With r²SCANh, we obtain for SnAsF (space group #216) (remark: doubtful: the run may have ended in a false, metastable or unconverged electronic or spin state) a theoretical lowest direct band-gap energy E_dir of 0.253 eV.

Calculations on Sr2TiSnO6 (space group #123) with HSE yield a theoretical lowest direct band-gap energy E_dir of 4.550 eV.

Calculations on ZrSi2O6 (space group #21) (+4.5% isotropic strain within the (001) plane) with GGA-PBEsol yield a theoretical lowest direct band-gap energy E_dir of 4.921 eV.

With HSE, we obtain for PbAl2ZrO6 (space group #123) (at 16 gigapascals) a theoretical lowest direct band-gap energy E_dir of 4.022 eV.